Compound & Symmetry & Case & Method & Remark & Result \\
\hline
Mn₂O₈Sn₃(311̄) & C2/m, monoclinic & O termination above SnO₂ & r²SCAN+U & - & outward displacement of the outermost O atoms relative to the slab centre 0.01 angstrom \\
α-Al2O3 & R-3c & Cl on O's site next to a vacancy of O & r²SCAN & - & (3+/2+) level relative to the valence band maximum 2.45 eV; (2+/1+) level relative to the valence band maximum 2.80 eV; (1+/0) level relative to the valence band maximum 5.82 eV \\
AuK₅P₂(0001) & P6₃/mmc, hexagonal & K termination above P, from the bulk band edges & r²SCAN+rVV10 & - & ionization potential (IP) 1.85 eV \\
Ba3CoRu2O9 & Cmcm & (010) surface, ending in half a plane of Ba2Co2 over O, from the bulk band edges & r²SCAN+U & - & ionization potential (IP) 4.06 eV \\
Heusler Au₂InY(100) & Fm3̄m, cubic & YIn termination above 2 Au & r²SCAN & - & E_vac − EF 3.49 eV \\
Ba₂N₃V & Cmce, orthorhombic & La dopant on a Ba site (La_Ba), site 8f at 0 0.14 0.58 & r²SCAN with HSE06 band edges & further charges may be stable & (1+/0) level relative to the valence band maximum 2.38 eV; (1+/0) level's depth below the conduction band minimum 0.02 eV \\
Cr2TiTe4 & C2/m & (001) surface, ending in half a plane of Cr over Te & r²SCAN+rVV10 & - & γ_avg 0.94 J m⁻²; tensile surface stress averaged over both faces and all in-plane directions 0.1 N/m \\
Al₄GaP₅ & Imm2, orthorhombic & P self-interstitial (Pᵢ) & HSE & further charges may be stable & (1+/1-) level relative to the valence band maximum 1.32 eV; (1+/1-) level's depth below the conduction band minimum 0.96 eV \\
Sc3RuRh2Ge3 & Amm2 & (102) surface, ending in RuGe over Sc & r²SCAN & - & E_vac − EF 4.31 eV \\
GeN₄SnZn₂(110) & Pmn2₁, orthorhombic & GeN termination above ZnN & r²SCAN & - & specific surface energy 1.61 J m⁻² \\
AlGaN₂ & Pmc2₁, orthorhombic & Mg dopant on a Ga site (MgGa) & r²SCAN with HSE06 band edges & further charges may be stable & (0/1-) level relative to the valence band maximum 0.79 eV; (0/1-) level's depth below the conduction band minimum 3.59 eV \\
OSc₆Sn₂(110) & Fm3̄m, cubic & half a layer of Sc termination above Sc₂Sn₂O & r²SCAN & - & local moment on the scandium atoms nearest the surface 0.53 Bohr magnetons \\